[r2SCAN + harmonic transition-state theory] Ir (iridium) in Fm3̄m, diffusion of interstitial H, without tunneling correction, p(H₂) = 1 bar, dilute limit assumed, compound formation ignored (remark: this method missed its lab check on activation energies): log10 of the permeability in atoms/(m s) (100 °C) = 0.1, log10 of the permeability in atoms/(m s) (400 °C) = 8.7, log10 of the permeability in atoms/(m s) (800 °C) = 12.7